{"formula": "AlCu(110) slab", "sg": "P4/mmm", "case": "d_slab = 6.0 Å", "xc": "DFT-PBEsol", "mean nearest-neighbor separation [angstrom]": 2.552, "vertical distance between the film's topmost and bottommost nuclei [angstrom]": 4.185, "shortest interatomic distance d_min [angstrom]": 2.525}
{"formula": "Sb2OS2 (antimony oxysulfide)", "sg": "C2/m", "case": "2D sheet, 1 monolayer", "xc": "r²SCAN+D3(BJ)", "mean nearest-neighbor separation [angstrom]": 2.275, "height difference Δz between the highest and lowest atoms [angstrom]": 3.138, "a-axis lattice constant [angstrom]": 4.046, "unit cell dimension b [angstrom]": 10.13}
{"formula": "Al3AsSb2(010) slab", "sg": "Imm2", "case": "d_slab = 19.0 Å", "xc": "DFT (LDA)", "mean nearest-neighbor separation [angstrom]": 2.517, "vertical distance between the film's topmost and bottommost nuclei [angstrom]": 17.37, "shortest interatomic distance d_min [angstrom]": 2.425}
{"formula": "Zr2TiN3(001) slab", "sg": "I4/mmm", "case": "d_slab = 6.8 Å", "xc": "DFT-PBE", "mean nearest-neighbor separation [angstrom]": 2.174, "vertical distance between the film's topmost and bottommost nuclei [angstrom]": 4.574, "shortest interatomic distance d_min [angstrom]": 2.094}
{"formula": "YCuCoP2(100) slab", "sg": "I-4m2", "case": "d_slab = 7.7 Å", "xc": "DFT-PBE", "mean nearest-neighbor separation [angstrom]": 2.359, "vertical distance between the film's topmost and bottommost nuclei [angstrom]": 6.102, "shortest interatomic distance d_min [angstrom]": 2.179}
{"formula": "VTaC2(110) slab", "sg": "P4/mmm", "case": "d_slab = 4.3 Å", "xc": "DFT-PBEsol", "mean nearest-neighbor separation [angstrom]": 2.057, "vertical distance between the film's topmost and bottommost nuclei [angstrom]": 2.181, "shortest interatomic distance d_min [angstrom]": 2.009}
{"formula": "ordered ZnSe0.5Te0.5(11-20) slab", "sg": "P3m1", "case": "d_slab = 6.2 Å", "xc": "DFT-PBEsol", "mean nearest-neighbor separation [angstrom]": 2.443, "vertical distance between the film's topmost and bottommost nuclei [angstrom]": 4.670, "shortest interatomic distance d_min [angstrom]": 2.369}
{"formula": "Si2CGe", "sg": "P3m1", "case": "(11-20) surface, 8.6 Å film", "xc": "DFT (LDA)", "mean nearest-neighbor separation [angstrom]": 2.048, "vertical distance between the film's topmost and bottommost nuclei [angstrom]": 8.521, "shortest interatomic distance d_min [angstrom]": 1.750}
{"formula": "Zn3O2S(100) slab", "sg": "Imm2", "case": "d_slab = 7.0 Å", "xc": "DFT-PBE", "mean nearest-neighbor separation [angstrom]": 1.993, "vertical distance between the film's topmost and bottommost nuclei [angstrom]": 6.197, "shortest interatomic distance d_min [angstrom]": 1.881}
{"formula": "Al8C4SO3", "sg": "R3m", "xc": "DFT-PBEsol", "mean nearest-neighbor separation [angstrom]": 1.938, "a-axis lattice constant [angstrom]": 6.534}
{"formula": "nisbite (nickel diantimonide)", "case": "(010) face, d_slab = 6.4 Å", "xc": "DFT-PBE", "mean nearest-neighbor separation [angstrom]": 2.517, "vertical distance between the film's topmost and bottommost nuclei [angstrom]": 4.790, "shortest interatomic distance d_min [angstrom]": 2.508}
{"formula": "CoWP(010) slab", "sg": "Pnma", "case": "d_slab = 3.8 Å", "xc": "DFT-PBE", "mean nearest-neighbor separation [angstrom]": 2.299, "vertical distance between the film's topmost and bottommost nuclei [angstrom]": 2.243, "shortest interatomic distance d_min [angstrom]": 2.200}
{"formula": "CaAlAs(11-20) slab", "sg": "P3m1", "case": "d_slab = 4.0 Å", "xc": "DFT-PBEsol", "mean nearest-neighbor separation [angstrom]": 2.600, "vertical distance between the film's topmost and bottommost nuclei [angstrom]": 2.002, "shortest interatomic distance d_min [angstrom]": 2.464}
{"formula": "TiGeSi(001) slab", "sg": "P2/c", "case": "d_slab = 9.1 Å", "xc": "DFT-PBE", "mean nearest-neighbor separation [angstrom]": 2.547, "vertical distance between the film's topmost and bottommost nuclei [angstrom]": 8.289, "shortest interatomic distance d_min [angstrom]": 2.458}
{"formula": "Co (cobalt)", "case": "(111) thin film, roughly 8 Å in thickness, outermost Co sites occupied by Ni", "xc": "DFT-PBE", "mean nearest-neighbor separation [angstrom]": 2.465, "height difference Δz between the highest and lowest atoms [angstrom]": 6.003, "distance from a substituent to the closest unsubstituted atom of the slab [angstrom]": 2.466}
{"formula": "AgGaS2 (silver thiogallate)", "case": "(110) thin film, ≈8-Å-thick layer with the outermost S substituted by Se, indices in the ordered crystal's lattice basis", "xc": "DFT-PBE", "mean nearest-neighbor separation [angstrom]": 2.370, "height difference Δz between the highest and lowest atoms [angstrom]": 7.512, "distance from a substituent to the closest unsubstituted atom of the slab [angstrom]": 2.318}
{"formula": "Hf3SSe3Te2", "sg": "Cm", "case": "sheet, 1 layer", "xc": "r²SCAN+D3(BJ)", "mean nearest-neighbor separation [angstrom]": 2.665, "height difference Δz between the highest and lowest atoms [angstrom]": 3.362, "a-axis lattice constant [angstrom]": 3.808, "unit cell dimension b [angstrom]": 19.76}
{"formula": "BaSi (barium monosilicide)", "case": "(100) thin film, roughly 8 Å in thickness, outermost Ba sites occupied by Ca", "xc": "DFT-PBE", "mean nearest-neighbor separation [angstrom]": 2.824, "height difference Δz between the highest and lowest atoms [angstrom]": 4.655, "distance from a substituent to the closest unsubstituted atom of the slab [angstrom]": 3.070}
{"formula": "SbNbN2Cl2", "sg": "R3m", "case": "sheet, 2 layers", "xc": "PBE+D3(BJ)", "mean nearest-neighbor separation [angstrom]": 2.314, "height difference Δz between the highest and lowest atoms [angstrom]": 16.14, "mean interlayer d-spacing [angstrom]": 9.552}
{"formula": "Pb4C3Ge", "sg": "P3m1", "case": "(11-20) surface, 7.9 Å film", "xc": "DFT-PBE", "mean nearest-neighbor separation [angstrom]": 2.327, "vertical distance between the film's topmost and bottommost nuclei [angstrom]": 7.344, "shortest interatomic distance d_min [angstrom]": 2.177}
{"formula": "ZrSnSe4", "sg": "P2/m", "case": "2D sheet, 2-layer-thick film", "xc": "PBE+D3(BJ)", "mean nearest-neighbor separation [angstrom]": 2.690, "height difference Δz between the highest and lowest atoms [angstrom]": 9.298, "mean interlayer d-spacing [angstrom]": 6.088}
{"formula": "ordered W0.5Mo0.5Si2", "case": "(010) thin film, film thickness ca. 8 Å, Miller indices {001} in the underlying tetragonal lattice, Ge substitution at the outermost Si positions", "xc": "DFT-PBEsol", "mean nearest-neighbor separation [angstrom]": 2.598, "height difference Δz between the highest and lowest atoms [angstrom]": 6.679, "distance from a substituent to the closest unsubstituted atom of the slab [angstrom]": 2.663}
{"formula": "Ga2TeSe", "sg": "P63mc", "case": "sheet, 2 layers", "xc": "r²SCAN+D3(BJ)", "mean nearest-neighbor separation [angstrom]": 2.497, "height difference Δz between the highest and lowest atoms [angstrom]": 13.13, "mean interlayer d-spacing [angstrom]": 8.289}
{"formula": "Ta2Si (ditantalum silicide)", "sg": "I4/mcm", "case": "(101) face, d_slab = 5.8 Å", "xc": "DFT-PBEsol", "mean nearest-neighbor separation [angstrom]": 2.556, "vertical distance between the film's topmost and bottommost nuclei [angstrom]": 4.189, "shortest interatomic distance d_min [angstrom]": 2.496}
{"formula": "B20 cobalt monosilicide(001) slab", "case": "d_slab = 6.6 Å", "xc": "DFT-PBEsol", "mean nearest-neighbor separation [angstrom]": 2.283, "vertical distance between the film's topmost and bottommost nuclei [angstrom]": 5.072, "shortest interatomic distance d_min [angstrom]": 2.265}
{"formula": "ordered W0.5Mo0.5(010) slab", "sg": "Cmmm", "case": "d_slab = 9.0 Å", "xc": "DFT-PBE", "mean nearest-neighbor separation [angstrom]": 2.677, "vertical distance between the film's topmost and bottommost nuclei [angstrom]": 6.613, "shortest interatomic distance d_min [angstrom]": 2.656}
{"formula": "TaNbN2", "sg": "P-6m2", "case": "(11-20) surface, 6.0 Å film", "xc": "DFT-PBE", "mean nearest-neighbor separation [angstrom]": 2.070, "vertical distance between the film's topmost and bottommost nuclei [angstrom]": 4.403, "shortest interatomic distance d_min [angstrom]": 2.003}
{"formula": "Li2TaNbO6(11-20) slab", "sg": "R-3", "case": "d_slab = 10.4 Å", "xc": "DFT-PBE", "remark": "doubtful: the cells may differ in a second way, such as a distortion that only some of them made, so their differences needn't come from the stated change", "mean nearest-neighbor separation [angstrom]": 1.905, "vertical distance between the film's topmost and bottommost nuclei [angstrom]": 10.16, "shortest interatomic distance d_min [angstrom]": 1.776}
{"formula": "Ta (tantalum)", "sg": "Im-3m", "case": "(001) face, d_slab = 13.1 Å", "xc": "DFT-PBEsol", "mean nearest-neighbor separation [angstrom]": 2.783, "vertical distance between the film's topmost and bottommost nuclei [angstrom]": 11.17, "shortest interatomic distance d_min [angstrom]": 2.734}
{"formula": "niccolite (nickel arsenide)", "case": "(11-20) face, d_slab = 9.1 Å", "xc": "DFT-PBE", "mean nearest-neighbor separation [angstrom]": 2.368, "vertical distance between the film's topmost and bottommost nuclei [angstrom]": 7.378, "shortest interatomic distance d_min [angstrom]": 2.301}
{"formula": "PbSnO2", "sg": "P4/nmm", "case": "2D sheet, 4-layer-thick film", "xc": "PBE+D3(BJ)", "mean nearest-neighbor separation [angstrom]": 2.278, "mean interlayer d-spacing [angstrom]": 4.994}
{"formula": "Ca2SnO4 (calcium orthostannate)", "sg": "Pbam", "case": "(010) face, d_slab = 9.7 Å", "xc": "DFT-PBEsol", "mean nearest-neighbor separation [angstrom]": 2.126, "vertical distance between the film's topmost and bottommost nuclei [angstrom]": 8.434, "shortest interatomic distance d_min [angstrom]": 2.025}